Simulation summary

formula  system  functional  remark  high-frequency dielectric constant perpendicular to the c axis  ε∞ parallel to c
wurtzite AlN with Ga on 8.33% of the cation sites  stress-free, one quasi-random Al44Ga4N48 cell  HSE06  the same calculation in r2SCAN+rVV10 missed its lab check  4.20  4.38